[AMSET without the carriers' screening of phonons (r2SCAN's bands fitted to HSE06's, with spin-orbit coupling)] tetragonal Zn5SeS4 (I-4), temperature: 900, bands: hse06, carriers: electrons, doping: 19: Seebeck coefficient calculated with AMSET at 900 K and an electron concentration of 10¹⁹ cm⁻³ = -231 μV/K, n-type PF_max at 900 K calculated with AMSET = 4.6 μW/(cm K²), n-type PF_max at 900 K (AMSET, best axis) = 4.6 μW/(cm K²), AMSET peak σS² along the most favourable axis divided by σS² along the least favourable axis at equal n-type doping and 900 K = 1.0, maximum figure of merit zT under electron doping at 900 K using an assumed lattice thermal conductivity = 0.32
[Meep, on r2SCAN] rhombohedral Fe3MnSi4 (R3): wire-grid polarizer extinction ratio at 248 nm = 45.1 dB, transmittance of the wire-grid polariser at a wavelength of 248 nm = 37 %
[Boltzmann equation in r2SCAN, with Sr's mass set to 22] monoclinic ZrSrGeO5 (C2/c), temperature: 300, mass of: Sr, mass: 22.0: κ_l,avg (300 K, BTE, r2SCAN, mass of one element modified) = 2.65 W/(m K), largest principal value of the r2SCAN BTE lattice thermal conductivity tensor at 300 K with the mass of one element artificially altered = 3.36 W/(m K), smallest principal component of the lattice thermal conductivity tensor at 300 K from the Boltzmann transport equation with r²SCAN and a modified mass for one element = 2.09 W/(m K), κ_lat anisotropy ratio (max/min) at 300 K from the r2SCAN phonon BTE with mass substitution on a single element = 1.61, orientationally averaged lattice thermal conductivity κ_l at 300 K with monoisotopic elements and mass substitution on one species (Peierls–Boltzmann equation, r2SCAN) = 2.65 W/(m K), mean relative phonon linewidth at 300 K (BTE, r2SCAN, one element's mass changed) = 4.53 %
[Meep, on r2SCAN] B2 MgLi: wire-grid polarizer extinction ratio at 365 nm = 18.7 dB, transmittance of the wire-grid polariser at a wavelength of 365 nm = 71 %
[r²SCAN] hexagonal BaSb (P-62m): net magnetic moment μ = 0.00 μB/atom
[r²SCAN] orthorhombic calcium oxalate (CaC2O4) (Pmna): ΔH_f = -1.96 eV per atom; vs experimental value: CaC2O4 (phase not stated): formation enthalpy = -1360.6 kJ/mol, or -2.0145 eV/atom (single crystal, 298 K)
[r2SCAN+rVV10] (11-1)-oriented monoclinic Al2Cu2Se3S surface (C2): surface energy = 0.65 J m⁻²
[r2SCAN with the RPA's correction] monoclinic SnHfO4 (P2/c), neutral O-site vacancy (V_{O}): RPA-corrected E_f(V_X) for the most electronegative element X = 5.12 eV
[HSE06] rhombohedral Ga2Sr3O6 (R-3): computed smallest direct band-gap energy E_g,dir = 4.47 eV, theoretical density = 4.63 g cm⁻³, energy relative to competing phases = 45 meV per atom
[r2SCAN with independent particles and HSE06's gap] cubic Ga2Cd3Ge3O12 (Ia-3d): Abbe number = 38.0
[HSE06] calcite lutetium borate: ΔH_f = -3.20 eV per atom
[r2SCAN+U] Zn4CoO5 (P3m1): volume = 11.8 Å³/atom